First-principles data

- Na2CaPbBr6 [R3]: r2SCAN+rVV10 hole mass (in the ab plane) 3.3 m_e, hole mass (along c) 5.7 m_e
- Tl2CdGeO4 [Pmn2_1]: r2SCAN+rVV10 hole mass (along a) 0.47 m_e, hole mass (along c) 1.0 m_e, hole mass (along b) 3.4 m_e
- Ca3BiP [Pmmn]: r2SCAN+rVV10 hole mass (along b) 0.34 m_e, hole mass (along a) 1.8 m_e, hole mass (along c) 23 m_e
- NaAmPO4 [P3m1]: r²SCAN hole mass (in the ab plane) 33 m_e